Simulation summary

NiOsO4 (I41md)
functional: r2SCAN+U
shear modulus: 80 GPa
elastic modulus: 211 GPa

NbO2 (P-4)
functional: r2SCANh
enthalpy of formation: -2.64 eV/atom
observed: NbO2 (I41/a): formation enthalpy -795 kJ/mol (298 K)

Na2Fe3Si3 (P21/m)
functional: DFT (r2SCAN)
net magnetization: 0.00 Bohr magnetons per atom

BeAl2VO6 (Pnma)
functional: r2SCAN+U
remark: the magnetic order is undecided
net magnetization: 0.10 Bohr magnetons per atom

Ag4ZnS3 (P21)
functional: r2SCAN+rVV10
D_calc: 6.56 g cm⁻³
energy above the convex hull of competing phases: 24 meV per atom
cohesive energy: 3.25 eV/atom

SrRu2Si (Cmcm)
functional: DFT (r2SCAN)
enthalpy of formation: -0.41 eV/atom

FeRhAl2 (P4/mmm), (104) surface
functional: DFT (r2SCAN)
surface energy per unit area: 1.94 J/m2

Ba2Mg3O5 (C2/m)
functional: DFT (r2SCAN)
enthalpy of formation: -2.77 eV/atom

ε-FeSi (P213), (221) surface
functional: DFT (r2SCAN)
surface energy per unit area: 2.22 J/m2

RhAu3Sb2 (Pm)
functional: r2SCAN+rVV10
enthalpy of formation: -0.20 eV/atom

Cr2GaC (P63/mmc)
functional: DFT (r2SCAN)
D_calc: 6.50 g cm⁻³
energy above the convex hull of competing phases: -36 meV per atom
cohesive energy: 4.46 eV/atom
density of states at the Fermi energy: 0.37 per eV per atom
observed: density 6.81 g/cm³ (theoretical density from lattice parameters)

V3O4 (I41md)
functional: r2SCAN+U
D_calc: 4.77 g cm⁻³
energy above the convex hull of competing phases: -10 meV per atom

Cu2HgSiTe2S2 (C2), (100) facet
functional: DFT (r2SCAN)
remark: may be polar
surface energy per unit area: 0.81 J/m2

KBiIrO6 (P312)
functional: DFT (r2SCAN)
enthalpy of formation: -0.99 eV/atom

TlGeSe3 (Cc)
functional: r2SCAN+rVV10
enthalpy of formation: -0.36 eV/atom

CuBS2 (I-42d), (102) facet
functional: DFT (r2SCAN)
surface energy per unit area: 0.46 J/m2